LaScAu [P4/nmm] / r2SCAN / magnitude of e²qQ/h at the Sc site 7.96 MHz / highest Sc NQR frequency 1.71 MHz
SbOBr (antimony oxybromide) [C2/m] / HSE06 / calculated direct gap Eg^dir 2.87 eV / calculated Eg (with SOC) 2.48 eV / calculated lowest direct bandgap including spin-orbit interaction 2.81 eV
Bi2HgO4 [C2/m] / r²SCAN+rVV10 / V/N 16.4 Å³ per atom
W7Co6 [R-3m] / r2SCAN / bandwidth of hyperbolic dispersion 0.00 eV / average interband ε₂ between 800 and 2500 nm 72